{"compound": "Tl2Ni(PO4)(OH)", "space_group": "P2_1, No. 4", "method": "r²SCAN", "density [g/cm^3]": 6.23, "ΔE vs. competing phases [meV atom⁻¹]": 78, "cohesive energy [eV atom⁻¹]": 4.38}
{"compound": "Rh6Te", "space_group": "P4/mmm, No. 123", "method": "PBE", "density [g/cm^3]": 10.95, "ΔE vs. competing phases [meV atom⁻¹]": 125, "cohesive energy [eV atom⁻¹]": 5.22, "DOS at E_F [per eV per atom]": 1.27}
{"compound": "YNiSi2", "space_group": "Cmcm, No. 63", "method": "PBEsol", "density [g/cm^3]": 5.34, "DOS at E_F [per eV per atom]": 0.38}
{"compound": "CuMnFeO4", "space_group": "Imma", "method": "r2SCAN+U", "density [g/cm^3]": 5.39, "ΔE vs. competing phases [meV atom⁻¹]": 49, "DOS at E_F [per eV per atom]": 0.16}
{"compound": "NaMnN2", "space_group": "I-42d, No. 122", "method": "r²SCAN", "density [g/cm^3]": 3.45, "cohesive energy [eV atom⁻¹]": 3.77, "DOS at E_F [per eV per atom]": 0.27}
{"compound": "Ta4Pt5Si3", "space_group": "Pm", "method": "PBE", "density [g/cm^3]": 15.61, "ΔE vs. competing phases [meV atom⁻¹]": 73, "cohesive energy [eV atom⁻¹]": 6.80, "DOS at E_F [per eV per atom]": 0.43}
{"compound": "beta-tridymite-type BeF2", "space_group": "P63/mmc", "method": "PBE", "density [g/cm^3]": 1.67, "ΔE vs. competing phases [meV atom⁻¹]": 8, "cohesive energy [eV atom⁻¹]": 5.26, "measured": "BeF2 (amorphous, vitreous): density = 2 g/cm³; BeF2 (phase not stated): cohesive energy = 1502 kJ/mol (atomization energy of the solid, per formula unit)"}
{"compound": "Ba4CaHgBi4", "space_group": "I222, No. 23", "method": "PBEsol", "density [g/cm^3]": 6.78}